Calculated properties

Formula; Symmetry; System; Method; Computed band gap E_g [eV]
Al2 In1 N4 Y1; P3m1; biaxial ε_∥ = +3%, (0001) plane; DFT-PBEsol; 1.31